Compound; Symmetry; System; Functional; Remark; Result
Zr2Ru3In; P4/mmm; -; PET-MAD-S 1.6 (machine-learned potential); -; bulk modulus B0 152 GPa
ordered In₀.₅Ga₀.₅S₀.₂₅Te₀.₇₅; P3m1, No. 156; -1.5% biaxial strain in the (0001) plane; rVV10; -; minimum optical phonon frequency ω_min at the Γ point (imaginary modes negative) 16.82 cm⁻¹
FeRhCoSi; F4̄3m, No. 216; +2% uniaxial strain along [001], other dimensions held; HSE12s; -; "density of states N(E) averaged over approximately EF ± 0.2 eV 0.122 states/eV per atom; spin polarization near the Fermi level 100 %; largest atomic spin magnetic moment 3.704 Bohr magnetons; E(ε) − E(0) 4.326 meV/atom; longitudinal stress in uniaxial tension (+) or compression (−) 5.528 GPa"
ordered Hg₀.₂₅Mg₀.₇₅Se; P4̄3m, No. 215; -; HSE06; -; computed electronic band gap 2.31 eV
Sr2CdTeO6; Fm-3m; -; MACE-MPA-0 (machine-learned potential); -; "GH 37.38 GPa; E_VRH 100.6 GPa; elastic constant C11 198.4 GPa; elastic constant C12 63.33 GPa; elastic constant C44 24.59 GPa; Hill-averaged Poisson ratio 0.345"
Ba₂ScTiO₆; Fm3̄m, No. 225; -; TM; -; density of states N(E) averaged over approximately EF ± 0.2 eV 0.673 states/eV per atom
Al3Rh3Ni2PdZn3; Imm2; -; MACE-MPA-0 (machine-learned potential); -; formation energy per atom -0.67 eV per atom
Hf₆W₃Pd₂Au; Cmmm, No. 65; -; SOGGA; -; formation energy per atom -0.33 eV per atom
Hf2PbSiO8; Cmm2; -; PBEsol; doubtful; "mean clamped-ion dielectric constant 5.351; isotropically averaged refractive index n(λ → ∞) 2.313"
CoZn₃Te₄; P4̄2m, No. 111; -; PBEsol; -; "GH 23.12 GPa; E_VRH 60.36 GPa; elastic constant C11 72.75 GPa; elastic constant C12 42.73 GPa; elastic constant C13 41.33 GPa; elastic constant C33 69.69 GPa"
Pt₉MgAl₂; P3̄m1, No. 164; -; PET-OMat-S (machine-learned potential); -; "elastic constant C44 57.14 GPa; Hill-averaged Poisson ratio 0.342; longitudinal sound speed in the polycrystalline material 4.132 km s⁻¹; vt (polycrystal) 2.023 km s⁻¹; Debye temperature ΘD from the average sound velocity 273.2 K"
TiRu2PtAl2; Cmmm; -; r2SCAN+SOC; -; computed electronic band gap 0.00 eV
ordered ZnSiP₀.₅Sb₁.₅; C2, No. 5; -; MACE-MPA-0 (machine-learned potential); -; minimum optical phonon frequency ω_min at the Γ point (imaginary modes negative) 59.93 cm⁻¹
GaB₄AsP₃Sb; P1, No. 1; -; PBEsol; -; total (electronic + ionic) dielectric constant 11.8
AgCdVSO₃; P1, No. 1; -; r2SCAN; -; minimum optical phonon frequency ω_min at the Γ point (imaginary modes negative) 55.02 cm⁻¹
AuSnSb; P3m1, No. 156; -; PBEsol; -; "elastic constant C13 59.44 GPa; elastic constant C33 91.85 GPa; elastic constant C44 37.11 GPa; Hill-averaged Poisson ratio 0.372; longitudinal sound speed in the polycrystalline material 3.003 km s⁻¹; vt (polycrystal) 1.357 km s⁻¹"
CaFe₂O₃; Immm, No. 71; -; r2SCAN; -; net spin moment 1.33 μB/atom
LiSbS; P21/m; -; r2SCAN+rVV10; -; formation energy per atom -0.87 eV per atom
ordered Hf₀.₅Zr₀.₅O₂; Pmn2₁, No. 31; -; PBEsol; -; bulk modulus B0 255 GPa
NbCuZn; Cmcm, No. 63; -; HSE06; -; computed electronic band gap 0.00 eV
KSrI₃; Cmcm, No. 63; at 4 GPa; r2SCAN; -; "length of lattice vector a 4.521 Å; length of lattice vector b 14.28 Å; cell parameter along the c axis 11.54 Å; D_calc 4.524 g/cm^3; average distance from each atom to its closest neighbor 3.185 Å; distance from strontium to the closest atom in its first coordination shell 3.114 Å"
Ti₂W₄CN₅; P3m1, No. 156; -; r2SCAN; -; density of states N(E) averaged over approximately EF ± 0.4 eV 0.411 states/eV per atom
WV₂C₃; Amm2, No. 38; -; WC; -; net spin moment 0.09 μB/atom
Pd₃Pt₃GeSi₂; P6̄, No. 174; -; r2SCAN; -; "phonon resistivity ρph perpendicular to c at T = 300 K 24.10 μΩ-cm; e-ph resistivity at 300 K (I ∥ c) 21.07 μΩ-cm; electron-phonon coupling strength λ 0.278; electron MFP at 300 K 11.32 nm"